Relaxed structures from a DFT study of atomic I adsorbed on Co/Si-terminated CoSi(100) precovered with 5.1 I per nm²

They can include metastable forms and reference structures, such as a clean host or a free molecule. Learned potentials proposed many of the starting structures, and made any amorphous part.

A slab (Co48I7Si48), relaxed in rev-vdW-DF2 with the first 48 atoms held:
103
Lattice="12.4992 0 0 -3.1248 9.3744 0 0 0 22.5" pbc="T T F"
Co 0 2.219 6
Co 6.25 2.219 6
Co 3.125 5.344 6
Co 9.374 5.344 6
Co 0 8.469 6
Co 6.25 8.469 6
Si 0.983 0 6.055
Si 7.232 0 6.055
Si 4.107 3.125 6.055
Si 10.357 3.125 6.055
Si 0.983 6.25 6.055
Si 7.232 6.25 6.055
Si 4.687 0.58 6.874
Si 10.937 0.58 6.874
Co 2.468 1.562 6.929
Co 8.718 1.562 6.929
Si 1.562 3.704 6.874
Si 7.812 3.704 6.874
Co -0.657 4.687 6.929
Co 5.593 4.687 6.929
Si -1.562 6.829 6.874
Si 4.687 6.829 6.874
Co 2.468 7.812 6.929
Co 8.718 7.812 6.929
Co 4.687 2.468 8.21
Co 10.937 2.468 8.21
Co 1.562 5.593 8.21
Co 7.812 5.593 8.21
Co -1.562 8.718 8.21
Co 4.687 8.718 8.21
Si 0.58 1.562 8.264
Si 6.829 1.562 8.264
Si 3.704 4.687 8.264
Si 9.954 4.687 8.264
Si 0.58 7.812 8.264
Si 6.829 7.812 8.264
Co 5.344 0 9.139
Co 11.594 0 9.139
Si 3.125 0.983 9.084
Si 9.374 0.983 9.084
Co 2.219 3.125 9.139
Co 8.469 3.125 9.139
Si 0 4.107 9.084
Si 6.25 4.107 9.084
Co -0.906 6.25 9.139
Co 5.344 6.25 9.139
Si 3.125 7.232 9.084
Si 9.374 7.232 9.084
Co 0.019 2.222 10.431
Co 6.269 2.213 10.405
Co 3.13 5.338 10.415
Co 9.398 5.356 10.431
Co 6.266 8.463 10.417
Si 4.115 3.12 10.465
Si 10.368 3.137 10.48
Si 0.985 6.241 10.499
Si 7.236 6.248 10.466
Co -0.003 8.449 10.453
Si -2.138 9.367 10.504
Si 4.12 9.365 10.47
Si 4.714 0.559 11.296
Si 10.934 0.555 11.323
Co 2.49 1.531 11.34
Co 8.724 1.543 11.307
Si 1.587 3.683 11.31
Si 7.817 3.669 11.304
Co 5.588 4.67 11.305
Si 4.691 6.799 11.313
Co 2.493 7.803 11.324
Co 8.738 7.804 11.325
Co -0.658 4.705 11.398
Si -1.556 6.834 11.351
Co 4.753 2.481 12.562
Co 10.955 2.465 12.576
Co 1.589 5.585 12.626
Co 7.804 5.562 12.561
Co 4.721 8.71 12.582
Co -1.522 8.732 12.727
Si 0.553 1.527 12.786
Si 6.845 1.506 12.779
Si 3.698 4.623 12.796
Si 9.939 4.635 12.812
Si 0.643 7.731 12.784
Si 6.808 7.742 12.784
Si 9.308 7.093 13.446
Si 3.292 0.94 13.467
Si 9.431 0.925 13.524
Co 2.232 2.977 13.486
Co 8.462 2.994 13.466
Si 0.112 3.982 13.51
Si 6.322 4.019 13.509
Co 5.338 6.103 13.48
Si 3.207 7.14 13.523
Co 8.433 9.233 13.507
Co 2.24 9.256 13.517
Co -0.997 6.259 13.646
I -1.204 8.303 15.371
I -0.853 4.656 15.822
I 10.618 0.185 15.886
I 7.699 3.39 15.855
I 4.573 6.287 15.878
I 5.562 0.153 15.979
I 2.483 2.704 15.963

A slab (Co48I7Si48), relaxed in rev-vdW-DF2 with the first 48 atoms held:
103
Lattice="12.4992 0 0 -3.1248 9.3744 0 0 0 22.5" pbc="T T F"
Co 0 2.219 6
Co 6.25 2.219 6
Co 3.125 5.344 6
Co 9.374 5.344 6
Co 0 8.469 6
Co 6.25 8.469 6
Si 0.983 0 6.055
Si 7.232 0 6.055
Si 4.107 3.125 6.055
Si 10.357 3.125 6.055
Si 0.983 6.25 6.055
Si 7.232 6.25 6.055
Si 4.687 0.58 6.874
Si 10.937 0.58 6.874
Co 2.468 1.562 6.929
Co 8.718 1.562 6.929
Si 1.562 3.704 6.874
Si 7.812 3.704 6.874
Co -0.657 4.687 6.929
Co 5.593 4.687 6.929
Si -1.562 6.829 6.874
Si 4.687 6.829 6.874
Co 2.468 7.812 6.929
Co 8.718 7.812 6.929
Co 4.687 2.468 8.21
Co 10.937 2.468 8.21
Co 1.562 5.593 8.21
Co 7.812 5.593 8.21
Co -1.562 8.718 8.21
Co 4.687 8.718 8.21
Si 0.58 1.562 8.264
Si 6.829 1.562 8.264
Si 3.704 4.687 8.264
Si 9.954 4.687 8.264
Si 0.58 7.812 8.264
Si 6.829 7.812 8.264
Co 5.344 0 9.139
Co 11.594 0 9.139
Si 3.125 0.983 9.084
Si 9.374 0.983 9.084
Co 2.219 3.125 9.139
Co 8.469 3.125 9.139
Si 0 4.107 9.084
Si 6.25 4.107 9.084
Co -0.906 6.25 9.139
Co 5.344 6.25 9.139
Si 3.125 7.232 9.084
Si 9.374 7.232 9.084
Co -0.006 2.196 10.447
Co 6.268 2.211 10.417
Co 3.141 5.343 10.402
Co 9.394 5.35 10.43
Co 0.007 8.462 10.419
Co 6.272 8.479 10.429
Si 4.117 3.115 10.467
Si 10.363 3.118 10.504
Si 0.989 6.25 10.475
Si 7.243 6.261 10.478
Si -2.139 9.359 10.495
Si 4.11 9.368 10.468
Si 4.697 0.548 11.317
Si 10.942 0.583 11.348
Co 2.505 1.532 11.316
Co 8.736 1.553 11.322
Si 1.581 3.687 11.293
Si 7.811 3.681 11.317
Co -0.631 4.653 11.341
Co 5.597 4.665 11.301
Si -1.533 6.806 11.315
Si 4.693 6.793 11.306
Co 2.464 7.807 11.324
Co 8.711 7.826 11.399
Co 4.721 2.465 12.576
Co 1.628 5.629 12.573
Co 7.831 5.586 12.57
Co -1.535 8.713 12.618
Co 4.678 8.685 12.565
Co 10.973 2.486 12.726
Si 0.632 1.482 12.752
Si 6.806 1.502 12.777
Si 3.708 4.635 12.776
Si 9.933 4.657 12.78
Si 0.578 7.764 12.83
Si 6.814 7.753 12.818
Si 9.311 0.837 13.436
Co 2.217 3.022 13.431
Si 3.207 0.905 13.525
Co 8.431 2.985 13.504
Si 6.308 4.041 13.507
Si 0.185 4.088 13.498
Co -0.897 6.114 13.473
Co 5.341 6.112 13.466
Si 3.197 7.138 13.515
Si 9.496 7.109 13.516
Co 2.216 9.247 13.542
Co 8.388 9.373 13.63
I 11.255 2.01 15.347
I 2.512 2.235 15.85
I 4.482 6.221 15.849
I 8.531 7.755 15.832
I 7.589 3.397 15.884
I -0.512 5.711 15.947
I 5.566 0.03 16.003

A slab (Co48I7Si48), relaxed in rev-vdW-DF2 with the first 48 atoms held:
103
Lattice="12.4992 0 0 -3.1248 9.3744 0 0 0 22.5" pbc="T T F"
Co 0 2.219 6
Co 6.25 2.219 6
Co 3.125 5.344 6
Co 9.374 5.344 6
Co 0 8.469 6
Co 6.25 8.469 6
Si 0.983 0 6.055
Si 7.232 0 6.055
Si 4.107 3.125 6.055
Si 10.357 3.125 6.055
Si 0.983 6.25 6.055
Si 7.232 6.25 6.055
Si 4.687 0.58 6.874
Si 10.937 0.58 6.874
Co 2.468 1.562 6.929
Co 8.718 1.562 6.929
Si 1.562 3.704 6.874
Si 7.812 3.704 6.874
Co -0.657 4.687 6.929
Co 5.593 4.687 6.929
Si -1.562 6.829 6.874
Si 4.687 6.829 6.874
Co 2.468 7.812 6.929
Co 8.718 7.812 6.929
Co 4.687 2.468 8.21
Co 10.937 2.468 8.21
Co 1.562 5.593 8.21
Co 7.812 5.593 8.21
Co -1.562 8.718 8.21
Co 4.687 8.718 8.21
Si 0.58 1.562 8.264
Si 6.829 1.562 8.264
Si 3.704 4.687 8.264
Si 9.954 4.687 8.264
Si 0.58 7.812 8.264
Si 6.829 7.812 8.264
Co 5.344 0 9.139
Co 11.594 0 9.139
Si 3.125 0.983 9.084
Si 9.374 0.983 9.084
Co 2.219 3.125 9.139
Co 8.469 3.125 9.139
Si 0 4.107 9.084
Si 6.25 4.107 9.084
Co -0.906 6.25 9.139
Co 5.344 6.25 9.139
Si 3.125 7.232 9.084
Si 9.374 7.232 9.084
Co 0.018 2.217 10.403
Co 6.271 2.223 10.43
Co 9.378 5.33 10.414
Co 3.148 5.353 10.427
Co 0.016 8.467 10.411
Co 6.242 8.453 10.442
Si 4.118 3.135 10.486
Si 10.363 3.115 10.473
Si 0.987 6.246 10.467
Si 7.233 6.233 10.493
Si -2.131 9.371 10.464
Si 4.107 9.366 10.515
Si 4.692 0.559 11.322
Si 10.96 0.56 11.296
Co 2.484 1.546 11.309
Si 1.575 3.679 11.306
Si 7.835 3.674 11.319
Co -0.644 4.656 11.313
Si -1.554 6.793 11.309
Co 2.488 7.794 11.329
Co 8.756 7.775 11.308
Co 8.736 1.522 11.353
Co 5.583 4.704 11.4
Si 4.685 6.833 11.35
Co 4.713 2.487 12.584
Co 11.006 2.504 12.566
Co 1.565 5.597 12.563
Co 7.834 5.587 12.61
Co -1.529 8.739 12.556
Si 6.897 7.741 12.74
Co 4.717 8.719 12.718
Si 0.588 1.531 12.764
Si 6.796 1.512 12.812
Si 9.937 4.632 12.783
Si 3.681 4.659 12.813
Si 0.531 7.758 12.753
Co -0.932 6.124 13.444
Co 8.505 9.273 13.411
Si 3.19 0.935 13.514
Si 9.588 0.951 13.51
Co 2.199 3.033 13.461
Co 8.475 2.981 13.487
Si 0.107 4.036 13.529
Si 6.368 3.996 13.517
Si 3.057 7.123 13.512
Si 9.493 7.159 13.528
Co 2.129 9.27 13.494
Co 5.261 6.282 13.647
I 5.358 8.34 15.312
I 5.439 4.734 15.833
I -0.668 5.188 15.846
I 9.054 8.461 15.848
I 2.362 2.113 15.861
I 1.824 8.333 15.883
I 8.764 2.616 15.963

A slab (Co48I7Si48), relaxed in rev-vdW-DF2 with the first 48 atoms held:
103
Lattice="12.4992 0 0 -3.1248 9.3744 0 0 0 22.5" pbc="T T F"
Co 0 2.219 6
Co 6.25 2.219 6
Co 3.125 5.344 6
Co 9.374 5.344 6
Co 0 8.469 6
Co 6.25 8.469 6
Si 0.983 0 6.055
Si 7.232 0 6.055
Si 4.107 3.125 6.055
Si 10.357 3.125 6.055
Si 0.983 6.25 6.055
Si 7.232 6.25 6.055
Si 4.687 0.58 6.874
Si 10.937 0.58 6.874
Co 2.468 1.562 6.929
Co 8.718 1.562 6.929
Si 1.562 3.704 6.874
Si 7.812 3.704 6.874
Co -0.657 4.687 6.929
Co 5.593 4.687 6.929
Si -1.562 6.829 6.874
Si 4.687 6.829 6.874
Co 2.468 7.812 6.929
Co 8.718 7.812 6.929
Co 4.687 2.468 8.21
Co 10.937 2.468 8.21
Co 1.562 5.593 8.21
Co 7.812 5.593 8.21
Co -1.562 8.718 8.21
Co 4.687 8.718 8.21
Si 0.58 1.562 8.264
Si 6.829 1.562 8.264
Si 3.704 4.687 8.264
Si 9.954 4.687 8.264
Si 0.58 7.812 8.264
Si 6.829 7.812 8.264
Co 5.344 0 9.139
Co 11.594 0 9.139
Si 3.125 0.983 9.084
Si 9.374 0.983 9.084
Co 2.219 3.125 9.139
Co 8.469 3.125 9.139
Si 0 4.107 9.084
Si 6.25 4.107 9.084
Co -0.906 6.25 9.139
Co 5.344 6.25 9.139
Si 3.125 7.232 9.084
Si 9.374 7.232 9.084
Co 0.023 2.229 10.429
Co 6.257 2.212 10.419
Co 3.119 5.321 10.447
Co 9.393 5.335 10.417
Co 0.02 8.474 10.43
Co 6.266 8.468 10.402
Si 0.993 0.012 10.479
Si 7.238 0.001 10.475
Si 4.11 3.109 10.495
Si 10.359 3.119 10.468
Si 0.988 6.243 10.504
Si 7.242 6.24 10.467
Si 10.943 0.543 11.306
Si 4.716 0.557 11.314
Co 8.713 1.557 11.324
Si 1.568 3.708 11.348
Si 7.821 3.673 11.317
Co -0.638 4.678 11.322
Co 5.63 4.657 11.316
Si -1.564 6.806 11.317
Si 4.706 6.812 11.293
Co 2.494 7.777 11.341
Co 8.722 7.79 11.301
Co 2.461 1.577 11.399
Co 10.928 2.436 12.565
Co 4.715 2.463 12.618
Co 7.846 5.59 12.576
Co -1.544 8.711 12.57
Co 4.753 8.753 12.573
Co 1.598 5.61 12.726
Si 0.564 1.503 12.818
Si 6.827 1.514 12.83
Si 3.756 4.607 12.752
Si 9.931 4.627 12.777
Si 0.559 7.782 12.78
Si 6.832 7.759 12.776
Si -0.064 3.962 13.436
Co 5.342 6.147 13.431
Si 3.246 0.86 13.516
Si 9.446 0.888 13.515
Co 8.466 2.997 13.542
Si 6.332 4.03 13.525
Co -0.943 6.11 13.504
Si 3.309 7.213 13.498
Si 9.433 7.166 13.507
Co 2.227 9.239 13.473
Co 8.465 9.236 13.466
Co 2.139 3.123 13.63
I 1.88 5.136 15.346
I 2.281 1.506 15.832
I 5.636 5.36 15.85
I 7.605 9.344 15.848
I -1.788 6.52 15.884
I 2.616 8.838 15.947
I 8.688 3.153 16.003

A slab (Co48I6Si48), relaxed in rev-vdW-DF2 with the first 48 atoms held:
102
Lattice="12.4992 0 0 -3.1248 9.3744 0 0 0 22.5" pbc="T T F"
Co 0 2.219 6
Co 6.25 2.219 6
Co 3.125 5.344 6
Co 9.374 5.344 6
Co 0 8.469 6
Co 6.25 8.469 6
Si 0.983 0 6.055
Si 7.232 0 6.055
Si 4.107 3.125 6.055
Si 10.357 3.125 6.055
Si 0.983 6.25 6.055
Si 7.232 6.25 6.055
Si 4.687 0.58 6.874
Si 10.937 0.58 6.874
Co 2.468 1.562 6.929
Co 8.718 1.562 6.929
Si 1.562 3.704 6.874
Si 7.812 3.704 6.874
Co -0.657 4.687 6.929
Co 5.593 4.687 6.929
Si -1.562 6.829 6.874
Si 4.687 6.829 6.874
Co 2.468 7.812 6.929
Co 8.718 7.812 6.929
Co 4.687 2.468 8.21
Co 10.937 2.468 8.21
Co 1.562 5.593 8.21
Co 7.812 5.593 8.21
Co -1.562 8.718 8.21
Co 4.687 8.718 8.21
Si 0.58 1.562 8.264
Si 6.829 1.562 8.264
Si 3.704 4.687 8.264
Si 9.954 4.687 8.264
Si 0.58 7.812 8.264
Si 6.829 7.812 8.264
Co 5.344 0 9.139
Co 11.594 0 9.139
Si 3.125 0.983 9.084
Si 9.374 0.983 9.084
Co 2.219 3.125 9.139
Co 8.469 3.125 9.139
Si 0 4.107 9.084
Si 6.25 4.107 9.084
Co -0.906 6.25 9.139
Co 5.344 6.25 9.139
Si 3.125 7.232 9.084
Si 9.374 7.232 9.084
Co 0.018 2.227 10.431
Co 6.266 2.208 10.401
Co 3.131 5.335 10.422
Co 9.395 5.359 10.429
Co -0.006 8.447 10.447
Co 6.269 8.467 10.413
Si 4.109 3.115 10.473
Si 10.365 3.139 10.48
Si 0.984 6.235 10.497
Si 7.235 6.248 10.469
Si -2.137 9.369 10.504
Si 4.116 9.367 10.478
Si 4.71 0.555 11.298
Si 10.934 0.562 11.325
Co 2.494 1.525 11.344
Co 8.722 1.546 11.31
Si 1.594 3.682 11.317
Si 7.81 3.672 11.307
Co 5.593 4.653 11.284
Si 4.695 6.799 11.294
Co 2.509 7.776 11.32
Co 8.738 7.811 11.322
Co -0.669 4.703 11.398
Si -1.556 6.837 11.35
Co 4.756 2.499 12.569
Co 10.954 2.472 12.577
Co 1.577 5.586 12.616
Co 7.804 5.573 12.563
Co 4.737 8.719 12.583
Co -1.527 8.741 12.726
Si 0.555 1.537 12.775
Si 6.838 1.518 12.791
Si 3.699 4.646 12.849
Si 9.937 4.639 12.816
Si 0.635 7.735 12.758
Si 6.826 7.773 12.793
Co 5.329 6.168 13.397
Si 9.311 7.097 13.44
Co 2.23 9.267 13.435
Si 9.434 0.947 13.527
Si 3.319 0.957 13.508
Co 2.225 2.986 13.471
Co 8.454 3.01 13.468
Si 0.118 3.988 13.514
Si 6.301 4.052 13.49
Si 3.235 7.145 13.528
Co 8.446 9.249 13.511
Co -0.989 6.257 13.633
I -1.233 8.272 15.354
I 7.513 3.411 15.838
I -0.846 4.636 15.833
I 10.566 0.151 15.886
I 2.674 8.451 15.867
I 2.591 2.563 15.95
